With RPBE ΔSCF on r²SCAN+rVV10 geometries, we obtain for an O atom (bonded to H and C, and to Pt of the surface) of intact adsorbed iPrOH on bare Pt(111) (coverage 0.94 per nm²) (remark: not checked against measurements) a core-level O 1s binding-energy shift (relative to O bonded to H and C in gaseous iPrOH, after adding the adsorbate-free surface's work function) of -0.77 eV. With r²SCAN on HSE06 geometries, we obtain for the V_Mg–Al_Mg center in cubic Mg1 O1 (Fm-3m) (charge +1, spin 1, about C2v symmetry) a sum of Al atomic spin populations of 0.00 electrons, a sum of Mg atomic spin populations of -0.04 electrons and a sum of O atomic spin populations of 2.04 electrons. With r²SCAN + one-dimensional multiphonon theory with HSE06 coupling, we obtain for a rhenium dopant on a tin site in tetragonal rutile SnO2 (μ_tot(q = +3) = 0 μB, μ_tot(q = +2) = 1 μB) (remark: one charge would lose its carrier to a band; other routes probably dominate; such values missed their lab check badly, and real capture can be far faster) a direct multiphonon electron capture cross-section at 300 K, charge state +3 of 2.2e-18 cm². With optB88-vdW//rev-vdW-DF2, we obtain for the splitting of surface-bound CH3NH2 into surface-bound CH2NH2 and one hydrogen adatom on the molybdenum/silicon-terminated (110) face of tetragonal MoSi2 (remark: the same calculation in rev-vdW-DF2 missed its lab check) a forward activation barrier from the adsorbed reactant of 1.54 eV and an apparent activation barrier, referenced to the gas-phase reactant of 0.17 eV. With r²SCAN+rVV10, we obtain for MgCp2 adsorbed on amorphous SiO2 with 4.1 OH per nm² (coverage 0.69 per nm², intact) (remark: partly dissociated, with a bond stretched by over 18%; one small patch, and a learned potential made the glass; the surface is metastable, as it has a lower form) a largest adsorption-induced change in C-C bond length of -0.015 Å. Calculations on a surface Si atom (bonded to Si and Ge, and to O of the adsorbate; 0.6 Å below the adsorbate-free surface's top heavy atom) beside reacted O3 (split into 3 × O (on Si)) on bare Si0.5Ge0.5(100), with buckled dimers (p(2×2)) (coverage 0.82 per nm²) with r²SCAN on r²SCAN+rVV10 geometries (remark: one random arrangement of the alloy; other products may be lower; less sure, as electrons probably drifted into a level that the hole pulls down) yield a Bader charge on core-ionised Si, counting the hole's positive charge of 0.34 e. Calculations on the Si_B defect in h-BN (P63/mmc) (net spin 0 μB at charge +1 and 1 μB at charge 0) with HSE yield a generalised configuration coordinate offset ΔQ between the +1 and 0 charge states of 5.59 amu^½ Å and a maximum atomic displacement between charge states +1 and 0 of 0.82 Å. With r²SCAN+rVV10//rev-vdW-DF2, we obtain for CH3OH(ads) → CH3(ads) + OH(ads) on ethylbenzene-precovered Mo(321) (1.2 PhEt per nm²) (1.67 nm² cell, PhEt: ethylbenzene) (remark: the same calculation in rev-vdW-DF2 missed its lab check on clean surfaces' barriers) a forward activation barrier from the adsorbed reactant of 0.80 eV and a reverse reaction barrier with respect to separately adsorbed products of 3.46 eV. With HSE06 on r²SCAN geometries, we obtain for a Ga atom (bonded to 4 O; 3.85 Å from the defect) (the lower in coupling of 2 such) at an O vacancy (charge +2; the missing O was bonded to 1 Ga and 3 Zn; nearest metals Ga at 2.1 Å, Zn at 2.7 Å, Zn at 2.8 Å, Zn at 2.9 Å and Ga at 3.2 Å) in a-GaZnO (Ga:Zn = 1:1) (remark: such values missed their lab check; a learned potential made the glass; includes a lasting rearrangement of the glass) a ⁷¹Ga quadrupolar coupling constant C_Q of -17.6 MHz. Calculations on one impact of a neutral 15 eV Ar atom on monolayer of WSe2 (incident along the normal, aimed at a point 0.1 Å from the highest W atom, on a line that passes 1.84 Å from Se at the top and 1.87 Å from Se at the top, slab at 0 K, depths below the host's highest atom, negative above it) with r²SCAN molecular dynamics (remark: one trajectory, not a mean) yield a projectile nearest-neighbour distance after 1.3 fs of 3.90 Å, a projectile nearest-neighbour distance after 8.9 fs of 3.34 Å, a projectile nearest-neighbour distance after 16.7 fs of 2.83 Å, a projectile nearest-neighbour distance after 24.9 fs of 2.39 Å, a projectile nearest-neighbour distance after 35.9 fs of 2.15 Å and a projectile nearest-neighbour distance after 38.7 fs of 2.15 Å. Calculations on a C atom (bonded to 3 H and O) of intact adsorbed MeOH on F-covered AlN(0001) (3 F per 4 topmost Al) (coverage 1.00 per nm²) with r²SCAN ΔSCF on r²SCAN+rVV10 geometries (remark: its lab check passed, but had no case like this; the slab has an unscreened polarization field; the slab's own field lowers the top's lines by roughly 0.55 eV against the substrate's; a bond of the surface opens) yield a C 1s binding energy (referenced to the vacuum level of the adsorbate-free surface, calibrated to one measured line) of 292.71 eV. Calculations on the transformation of S(O)2(OH)(OOH) plus GeH2(SiH3)2 into H2SO4 plus GeH(OH)(SiH3)2 under aqueous conditions (undissociated molecules at 1 mol/L in pure water, no explicit solvent) with ωB97M-V/C-PCM//B3LYP-D4 (remark: checked against only a few measurements) yield a ΔG at 25 °C of -360.6 kJ/mol. Calculations on a normal C-O bond close to the 4H-SiC(1-100)/SiO2 interface (0.4 Å into the amorphous SiO2 from interface 1, total charge 0, reaction: C-O + H2O → C-OH + H-O) with r²SCAN+rVV10 (remark: one path at one site in one model; may include a change elsewhere in the stack; not checked against measurements) yield a ΔE_TS vs. neutral site + H2O(g) of 1.97 eV. With PBEsol on HSE06 geometries, we obtain for the Zn_Ga–Fe_Ga center in α-GaN (charge 0, spin 2, about C1 symmetry, nucleus: Ga with 4 N at 1.94 to 1.96 Å, 3.2 Å from the atom with the most spin) (remark: the isotropic part lacks core polarization) a ⁶⁹Ga isotropic hyperfine coupling of 22.2 MHz and a dipolar hyperfine coupling T(⁶⁹Ga) (A∥ = A_iso + 2T) of 2.31 MHz. Calculations on nitrogen transfer to the surface (CH3C(CH2)(CH3)N* → CH3C(CH2)CH3* + N*) on Si-terminated Mo3Si(110) with an initial Si adatom density of 14.8 nm⁻² (1.35 nm² cell) with rev-vdW-DF2 (remark: this method missed its lab check on clean surfaces' barriers; the surface itself rearranges; an adsorbed state may be short-lived; the layer has a lower arrangement that the search missed; the layer rearranges into a lower form than its reference; the barrier may be too low, as DFT didn't follow the whole path) yield a forward activation barrier from the adsorbed reactant of 0.91 eV. With RPBE on rescaled r²SCAN geometries, we obtain for one carbon atom introduced into the amorphous Ti35Al15N50 structure (mean over cells, without zero-point energy) (remark: not checked against measurements; a most stable site has a host atom moved to another place, and a lower one may have been missed; a site's energy may be too low, if the glass itself settled; the glass itself settled at a site, which makes this unsure; a learned potential made the glass) a lowest-energy-site solution energy per atom vs. diamond of -0.39 eV.